DFT results

compound	symmetry	theory	remark	result
(103)-oriented BeGa<sub>2</sub>Se<sub>4</sub> surface	I-42m	r²SCAN+rVV10	-	E<sub>vac</sub> − E<sub>VBM</sub> 6.42 eV
ReB	P-6m2	a learned potential, on a structure that the potential relaxed and DFT didn't	-	volume after relaxation with a machine-learning interatomic potential instead of DFT 10.49 Å^3/atom; energy of formation ΔE<sub>f</sub> from a machine-learned interatomic potential at the geometry optimized with that potential rather than DFT -0.279 eV atom⁻¹; MLIP energy above competing phases (MLIP-relaxed structure, no DFT relaxation) 40 meV atom⁻¹
BaNb3O6	Immm	r²SCAN	-	K<sub>0</sub> 150 GPa
Hf<sub>3</sub>C<sub>2</sub>As<sub>2</sub>	P-3m1	r²SCAN	-	shear modulus G 88 GPa; elastic modulus 225 GPa
LaInS<sub>2</sub>	P6<sub>3</sub>/mmc	r²SCAN+rVV10	-	net magnetic moment μ 0.00 μ_B/atom
Y<sub>2</sub>Cu<sub>5</sub>Be<sub>2</sub>Al<sub>3</sub>	C2/m	r²SCAN	-	mean formation energy of a set of vacancies 1.74 eV
Ni<sub>3</sub>Nb<sub>7</sub>O<sub>20</sub>	P-1	r²SCAN	the magnetic order is undecided	μ<sub>0M</sub> 0.07 T; energetic preference for ferromagnetism over the lowest-lying alternative ordering 0.0 meV per magnetic atom
Cu<sub>2</sub>Nb<sub>4</sub>O<sub>11</sub>	C2/c	r²SCAN	-	net magnetic moment μ 0.00 μ_B/atom
Cu<sub>2</sub>Mg<sub>8</sub>S<sub>9</sub>	P-31m	HSE	-	calculated VBM–CBM gap 2.83 eV
MgZnSn<sub>2</sub>Sb<sub>4</sub>	I-42m	r²SCAN+rVV10	-	V/N 32.7 Å^3/atom
Hg2TeS	R3m	r²SCAN+rVV10	-	V/N 30.1 Å^3/atom
Co<sub>10</sub>Ni<sub>2</sub>BP<sub>11</sub>	Pm	GGA-PBEsol	-	net magnetic moment μ 0.00 μ_B/atom